DFT results

According to r2SCAN, SnNbTa14 (#65) has an interband ε2 (0.5 eV) of 109, an interband ε2 (0.75 eV) of 53, an interband ε2 (1 eV) of 40, an interband ε2 (1.25 eV) of 28, an interband ε2 (1.5 eV) of 22 and an interband ε2 (2 eV) of 15.
At the r2SCAN level, Al2Au2CaBa (#164) shows an interband ε2 (3 eV) of 4.4 and an interband ε2 (5 eV) of 5.3.
According to r2SCAN+rVV10, Nb2Se (#129) has an interband ε2 (0.5 eV) of 57, an interband ε2 (0.75 eV) of 40, an interband ε2 (1 eV) of 41, an interband ε2 (1.25 eV) of 41, an interband ε2 (1.5 eV) of 28 and an interband ε2 (2 eV) of 18.
At the r2SCAN level, AlGa3Zn4La2 (#115) shows an interband ε2 (0.5 eV) of 33, an interband ε2 (0.75 eV) of 29, an interband ε2 (1 eV) of 30, an interband ε2 (1.25 eV) of 27, an interband ε2 (1.5 eV) of 24 and an interband ε2 (2 eV) of 25.
According to r2SCAN, AuCu4La (#216) has an interband ε2 (0.5 eV) of 129, an interband ε2 (0.75 eV) of 42, an interband ε2 (1 eV) of 24, an interband ε2 (1.25 eV) of 7.9, an interband ε2 (1.5 eV) of 5.3 and an interband ε2 (2 eV) of 22.
At the r2SCAN level, WV3 (#71) shows an interband ε2 (0.5 eV) of 95, an interband ε2 (0.75 eV) of 28, an interband ε2 (1 eV) of 18, an interband ε2 (1.25 eV) of 18, an interband ε2 (1.5 eV) of 21 and an interband ε2 (2 eV) of 24.
According to r2SCAN, InPd4Sr2Si3 (#115) has an interband ε2 (3 eV) of 4.0 and an interband ε2 (5 eV) of 5.5.
According to r2SCAN, ScZrGe (P4/nmm) has an interband ε2 (3 eV) of 12 and an interband ε2 (5 eV) of 8.8.
According to r2SCAN, Sc6CuS4 (#63) has an interband ε2 (3 eV) of 5.4 and an interband ε2 (5 eV) of 5.5.
According to r2SCAN, In5La4Ba (#123) has an interband ε2 (0.5 eV) of 34, an interband ε2 (0.75 eV) of 32, an interband ε2 (1 eV) of 42, an interband ε2 (1.25 eV) of 37, an interband ε2 (1.5 eV) of 29 and an interband ε2 (2 eV) of 22.
According to r2SCAN, MgZrIrPd (F-43m) has an interband ε2 (3 eV) of 15 and an interband ε2 (5 eV) of 12.
According to r2SCAN+rVV10, Bi2Ga2In3 (#12) has an interband ε2 (3 eV) of 11 and an interband ε2 (5 eV) of 3.3.